Simulation summary

r²SCAN run on amorphous In-Ga-Zn-O (In:Ga:Zn = 1:1:2), O atom (bonded to 1 In and 2 Zn; 3.05 Å from the defect) at an O vacancy (charge 0; the missing O was bonded to 1 In, 1 Ga and 2 Zn; nearest metals Ga at 1.7 Å, Zn at 1.7 Å, In at 1.8 Å, Zn at 2.3 Å and In at 3.4 Å) (remark: such values missed their lab check; a learned potential made the glass) finished: oxygen-17 quadrupolar coupling C_Q = -3.24 MHz, asymmetry parameter η of the electric field gradient tensor = 0.48
r2SCAN+rVV10 run on α-cristobalite SiO₂(101) slab with single (Q3) silanols at a coverage of 4.9 nm⁻², N atom (in C9H22N3, which has no bond to the surface; bonded to H and 2 C; donating an H bond to O) of reacted N,N'-diisopropyl-N'',N''-dimethylguanidine (turned into C9H22N3 (with H from the slab, with no bond to the surface)), coverage 0.61 per nm² (remark: other products may be lower) finished: bond distance R(N–H) = 1.06 angstrom, N-C bond length (min) = 1.33 angstrom, largest bond length d(N–C) = 1.47 angstrom, length of the hydrogen bond donated to oxygen, measured between H and the acceptor = 1.63 angstrom, height along the surface normal, measured from the adsorbate-free slab's topmost heavy atom = 1.9 angstrom
RPBE//rev-vdW-DF2 run on an adlayer of SiH on Si-terminated Mo3Si(110), 1.35 nm² cell (remark: not checked against measurements) finished: mean formation energy per adsorbate at 0.7 per nm², against SiH₄(g) and H₂(g) = -0.39 eV, mean formation energy per adsorbate at 3.0 per nm², against SiH₄(g) and H₂(g) = -0.52 eV, mean formation energy per adsorbate at 5.9 per nm², against SiH₄(g) and H₂(g) = -0.35 eV, mean formation energy per adsorbate at 8.9 per nm², against SiH₄(g) and H₂(g) = -0.13 eV, mean formation energy per adsorbate at 11.8 per nm², against SiH₄(g) and H₂(g) = -0.06 eV, mean formation energy per adsorbate at 13.3 per nm², against SiH₄(g) and H₂(g) = 0.04 eV
HSE06 ΔSCF run on orthorhombic Hf0.5Zr0.5O2(100) on amorphous SiO2, Si atom (bonded to 4 O at 1.59 to 1.82 Å; 2.9 Å from the defect's centre; 6.1 Å into the amorphous SiO2 from the interface) at an O vacancy (charge +2; 4.6 Å into the amorphous SiO2 from the interface) in a stack (remark: atoms' shifts narrowly missed their lab check; one small model of the interface; the alloy is an ordered stand-in; atoms move off their sites; the frozen core made Si's shifts 12% too large in test molecules; not converged with the cell's size) finished: change in the same atom's Si 2p binding energy on introducing the defect = 1.52 eV
r2SCAN ΔSCF on r2SCAN+rVV10 geometries run on bare Rh(111), Ta atom (bonded to 5 Cl, and to 3 Rh of the surface) of intact adsorbed TaCl5, coverage 1.01 per nm² (remark: not checked against measurements; less sure for a transition metal in a compound) finished: Ta 4f7/2 CLS relative to Ta coordinated to 5 Cl in an isolated TaCl₅ molecule, with the pre-adsorption surface work function added = -4.36 eV, initial-state Ta 4f7/2 CLS vs Ta bonded to 5 Cl in TaCl₅(g), after adding Φ of the adsorbate-free surface = -1.16 eV, Ta 4f7/2 binding-energy shift due to final-state effects, relative to tantalum bonded to 5 chlorine atoms in gaseous TaCl₅, after adding the work function of the surface without adsorbates = -3.20 eV
LC-ωPBE-D3(BJ)/SMD//B3LYP-D4 run on the aqueous cleavage of the Ti-N bond of Ti(OH)3-NHTi(OH)3 (a cluster model of the oxidised surface of a nitride of Ti) by HF2⁻, 3 further explicit waters, etchant at 1 mol/L, a path on which the metal first binds the new group (remark: this method missed its lab check; includes the metal's uptake of water; the metal may hold too few waters; forms with a further bridge, which can be much lower, were left out) finished: relative free energy of the product complex (PC) at 25 °C, with the sum of the isolated reactants set to zero = -106.6 kJ mol⁻¹
r²SCAN run on N substituting for O, with H added, near the a-Al₂O₃/a-InGaZn₄O₇ interface, 6.4 Å into the amorphous InGaZn4O7 from interface 1 (remark: one site in one model; the glass itself may hold the carrier; includes a wider rearrangement of the stack; its depth differs with its charge; the same calculation in HSE06 missed its lab check) finished: thermodynamic transition level ε(+4/+3) relative to the valence band maximum of amorphous InGaZn₄O₇ = 0.11 eV, thermodynamic transition level ε(+3/0) relative to the valence band maximum of amorphous InGaZn₄O₇ = 0.38 eV
RPBE//r2SCAN+rVV10 run on (100)-oriented TiN with a clean surface, etch step *Ti + *NH2 + HBr(g) → *Ti-Br + NH3(g) (HBr turning NH2 into NH3; once the site has reacted with 2 HBr), 1.16 nm² cell (remark: not checked against measurements) finished: ΔE (separated reactants → separated products) = -1.23 eV, overall reaction energy at the most favorable site found, separated reactants to separated products = -1.31 eV, reaction energy before product desorption, relative to the separated reactants = -1.60 eV, product desorption energy = 0.37 eV
LDA run on anatase-phase TiO₂, (112) film at 0% biaxial strain, space group I41/amd (remark: not checked against measurements) finished: ΔE_strain relative to the unstrained structure = 0.0 meV per formula unit, mean in-plane stress (positive for tension) = 0.0 GPa
ωB97X-D3(BJ) run on gaseous CdS⁻, doublet, anion of: cadmium monosulfide finished: zero-point vibrational energy = 0.020 eV, harmonic wavenumber (ωe) = 329 cm^-1
r2SCAN+rVV10 run on SiMe3Cl adsorbed on a free monolayer of WSe2, coverage 0.66 per nm², intact finished: surface distortion energy = 0.00 eV, energy cost of distorting the adsorbate from its free geometry to its adsorbed geometry = 0.00 eV, ΔE_int of the deformed adsorbate and slab = -0.37 eV, nonlocal correlation contribution to the adsorption energy (dispersion) = -0.29 eV
transition-state theory on r2SCAN+rVV10 run on single manganese atom on the (0001) face of ruthenium (remark: this method missed its lab check on barriers) finished: single-path hopping rate in the most favorable direction at 25 °C = 5.5e+09 s⁻¹, single-path hopping rate in the most favorable direction at 100 °C = 1.8e+10 s⁻¹, single-path hopping rate in the most favorable direction at 250 °C = 7.3e+10 s⁻¹